First-principles data

| crystal | space group | case | functional | remark | result | expt. |
|---|---|---|---|---|---|---|
| HfZr2NbO8 | Pmm2 | uniaxial strain ∥ [100]: -3% | PBE | - | volume 11 Å³ per atom | - |
| Sn3SiO8 | P2/m | - | PBEsol | - | calculated bandgap 1.0 eV | - |
| HgZnSSe | R3m | - | r²SCAN+D3(BJ)-ATM | - | calculated bandgap 0.3 eV | - |
| IrPt3Si4 | Pm | - | PBE | - | volume 15 Å³ per atom | - |
| InB3P4 | P-43m | fixed GaB3P4 cell | AM05 | doubtful | arithmetic mean of the Voigt and Reuss shear moduli 79.26 GPa; Young's modulus (Voigt–Reuss–Hill average) 205.1 GPa; C11 253.6 GPa; C12 121.5 GPa; C44 89.50 GPa; Poisson's ratio νH in the Hill approximation 0.293 | - |
| Mn4ZnO8 | C2/m | - | PBE | doubtful | near-Fermi-level density of states (DOS, window half-width ≈ 0.4 eV) 0.343 states/eV per atom; electron spin polarization in an energy window around EF 48.65 % | - |
| monoclinic Nb6C5 | - | +2.4% (001) biaxial strain | LDA (VWN) | - | near-Fermi-level density of states (DOS, window half-width ≈ 0.4 eV) 0.357 states/eV per atom | - |
| K2Ag2SeTe | P4mm | - | PET-OMat-S (machine-learned potential) | - | volume 29 Å³ per atom | - |
| NaReO4 | I41/a | - | RPBE | - | electron band mass 3.19 mₑ | - |
| SnGe | C2/m | - | rSCAN | - | near-Fermi-level density of states (DOS, window half-width ≈ 0.2 eV) 0.411 states/eV per atom | - |
| Co3PdGeSi3 | Pm | - | PBEsol | - | near-Fermi-level density of states (DOS, window half-width ≈ 0.2 eV) 0.358 states/eV per atom | - |
| AgAl3 | P4/mmm | -2% (001) biaxial strain | PBEsol | doubtful | near-Fermi-level density of states (DOS, window half-width ≈ 0.2 eV) 0.343 states/eV per atom; Fermi velocity averaged over the Fermi surface 9.874 10⁵ m/s; E_strain 7.950 meV per atom | - |
| Ti2Co2GeSi | P-6 | - | WC | - | near-Fermi-level density of states (DOS, window half-width ≈ 0.4 eV) 0.761 states/eV per atom | - |
| Sn2GeSi | P3m1 | uniaxial strain ∥ [0001]: +2% | GFN1-xTB (tight binding) | - | volume 28 Å³ per atom | - |
| PtTl4 | Im-3m | at 2 GPa | AM05 | - | near-Fermi-level density of states (DOS, window half-width ≈ 0.2 eV) 0.576 states/eV per atom | - |
| inverse spinel Fe3O4 | - | - | AM05 | - | near-Fermi-level density of states (DOS, window half-width ≈ 0.4 eV) 0.512 states/eV per atom; electron spin polarization in an energy window around EF -63.48 %; largest local spin magnetic moment μ_spin 3.275 μ_B | ordered moment 3.7 μB (powder, for Fe, 298 K, B (octahedral) site, room temperature uncertain) |